Calculated properties

Within MACE-MPA-0+D3(BJ) (machine-learned potential), BiBa2SbO5 (P2_1) is found to have a bulk elastic modulus of 55 GPa.
Within DFT-PBEsol, Cu4PtTa (F-43m) is found to have a bulk elastic modulus of 223 GPa.
CrGeF6 (R-3) was studied in DFT-r2SCAN, where its bulk elastic modulus equals 27 GPa.
Within DFT-PBEsol, GaAl3In2As4Sb2 (Cm) is found to have a bulk elastic modulus of 58 GPa.